Calculated properties

[r²SCAN] ScAu2Zn (Fm-3m, no. 225): elastic modulus C44 = 34.65 GPa, Poisson's ratio νH in the Hill approximation = 0.412, longitudinal sound velocity vl (polycrystalline) = 3.567 km s⁻¹, polycrystalline transverse sound velocity = 1.383 km s⁻¹, Debye temperature from elastic wave velocities = 179.8 K